Computed values

At the PBEsol level, the (0 1 0) PtNiLa$_2$O$_6$ surface [P2$_1$/c, monoclinic] (slab thickness = 5.7 Å) shows a surface energy σ of 1.11 J/m^2.